First-principles data

crystal	system	functional	remark	change in the cell's dipole moment on adsorption (positive if its positive end points outward) [e Å]	zero-point correction to the adsorption energy [eV]	harmonic entropy of adsorption (250 °C, 1 bar) [J/(mol K)]
methylated amorphous SiO2 (a model of SiOCH), with 2.8 Si-CH3 and 1.4 OH per nm²	(3-aminopropyl)triethoxysilane adsorbed, 1.45 nm² cell	r2SCAN+rVV10	one patch of a glass that a learned potential made; the slab may have a lower form	0.58	0.12	-247
non-crystalline Si3N4 with 4.3 surface NH2 and 4.3 surface NH per square nanometer	(dimethylamino)dimethyl(3,3,3-trifluoropropyl)silane adsorbed, surface cell area 1.16 nm²	r2SCAN+rVV10	one patch of a glass that a learned potential made; the slab has a lower form	0.10	0.04	-206